crystal	space group	case	theory	remark	result
amorphous In-Ga-Zn oxide (In:Ga:Zn = 1:1:4)	-	O atom (neighbours Zn at 1.95 Å (which has 4 O), In at 2.04 Å (5 O), In at 2.10 Å (6 O)), defect-free, quenched sample 2, 1 eV broadening, energy scale calibrated to ZnO's measured peak	r2SCAN with half a core hole	not checked against measurements; a learned potential made the glass	O K-edge absorption intensity at the top of peak 1 of 4 (as a cross section) 0.80 Mb; peak absorption cross section at the oxygen K edge (2nd peak out of 4) 0.82 Mb; σ<sub>peak</sub> (O K-edge XAS, peak 3 of 4) 0.67 Mb; O K-edge absorption cross section at the 4th of 4 peaks 0.83 Mb
AlN	P6<sub>3</sub>mc	ordered alloy formed by replacing 1 out of every 8 Al atoms with Ge, hexagonal wurtzite, P3m1-symmetric Al<sub>7</sub>GeN<sub>8</sub> cell with no net charge, stretched along [0001], free of lateral and shear stress	RPBE	not checked against measurements; earlier instabilities weren't tested	ideal tensile strength (first maximum of the true stress) 26.1 GPa; engineering strain corresponding to the ideal tensile strength 13.1 %; Δσ<sub>ideal</sub>/σ<sub>ideal</sub>(pure host) -26.5 %
the reaction BHOC(CH3)(CHC(CH3)(O))* → acac* + BH* on Rh(211)	-	acac: acetylacetonate	rev-vdW-DF2	further bonds break past the saddle	B–O distance in the transition state, breaking bond 2.10 angstrom; imaginary frequency of the transition state (magnitude, rigid slab) 172 cm⁻¹; total net Bader charge of the adsorbed species in the TS geometry -0.43 e; ZPE(TS) − ZPE(reactant state) -0.02 eV
In<sub>2</sub>PtBa	Cmcm	geometry optimized at the r²SCAN level, axis convention a < c < b	r2SCAN+SOC	-	areal ballistic conductance for transport normal to the (001) plane 0.328 ×10¹⁵ S/m²; areal ballistic conductance for transport normal to the (100) plane 0.344 ×10¹⁵ S/m²; areal ballistic conductance for transport normal to the (010) plane 0.295 ×10¹⁵ S/m²; areal ballistic conductance for transport normal to the (110) plane 0.334 ×10¹⁵ S/m²; areal ballistic conductance for transport normal to the (101) plane 0.337 ×10¹⁵ S/m²; areal ballistic conductance for transport normal to the (011) plane 0.341 ×10¹⁵ S/m²
amorphous In-Ga-Zn-O (In:Ga:Zn = 2:1:2)	-	O atom (bonded to 1 In, 1 Ga and 1 Zn at 1.85 to 2.18 Å), non-defective cell, melt-quench realization 2	r²SCAN	such values missed their lab check; a learned potential made the glass; the sign means little, as η is near 1	oxygen-17 quadrupolar coupling C_Q 4.06 MHz; quadrupolar asymmetry parameter η<sub>Q</sub> 0.94
Si(100)-(2×1):Cl with one Cl per dimer atom	-	etch step (*O)(*Si)(*SiCl)SiCl + Cl2(g) → (*O)(*Si)SiCl2 + *SiCl2 (Cl2 breaking the Si-Si dimer bond; O inserted in one of its back bonds), cell area 1.18 nm²	HSE06-D3(BJ)//r2SCAN+rVV10 with a ωB97M-V cluster correction	not checked against measurements; the molecule's second half may instead land elsewhere or escape	ΔE (separated reactants → product) -2.47 eV
gas-phase ligand exchange Nb(N(CH3)2)5 + AlH3 → NbH(N(CH3)2)4 + AlH2(N(CH3)2)	-	-	ωB97X-D3(BJ)	-	reaction entropy change ΔS at 298 K and a pressure of 1 bar 51.7 J/(mol K); ΣZPE(products) − ΣZPE(reactants) 6.2 kJ/mol
Ir(cyclo[C(CH<sub>2</sub>)CHCHCHCH])(chd)* → Ir(chd)* + cyclo[C(CH<sub>2</sub>)CHCHCHCH]* on Ir(211)	-	chd: 1,3-cyclohexadiene	rev-vdW-DF2	an earlier saddle may be higher	Ir–C distance in the transition state, breaking bond 2.96 angstrom; imaginary frequency of the transition state (magnitude, rigid slab) 84 cm⁻¹; total net Bader charge of the adsorbed species in the TS geometry -0.33 e; ZPE(TS) − ZPE(reactant state) -0.02 eV
gas-phase dissociation LaCl3(SMe2) → LaCl3 + Me2S	-	-	r2SCAN-D4//ωB97X-D3(BJ)	not checked against measurements	bond strength (BDE, 0 K) 1.07 eV
isolated neutral He–Ti diatomic system	-	spin treatment: unrestricted, state: lowest found	scalar-relativistic MP2	unlike r2SCAN's	2M_S at R = 1.4 Å 2; 2M_S at R = 1.5 Å 2; 2M_S at R = 2 Å 2; 2M_S at R = 2.2 Å 2; 2M_S at R = 2.4 Å 2
an adlayer of N(CH3)3 on W(110)	-	1.14 nm² cell	rev-vdW-DF2	-	work function of the adsorbate-covered surface at 3.5 per nm² 2.62 eV; mean Bader charge per adsorbate at 3.5 per nm² -0.08 e
Si<sub>2</sub>N<sub>2</sub>O	Cmc2<sub>1</sub>	B<sub>Si</sub>-V<sub>N</sub> complex, charge -1, spin 1/2, about C1 symmetry, nucleus: Si with 1 O at 1.64 Å and 3 N at 1.71 to 1.75 Å, 4.84 Å from the atom with the most spin	PBEsol on HSE06 geometries	this charge is never the stable one	spin density integrated over the atom's Voronoi cell 0.013 electrons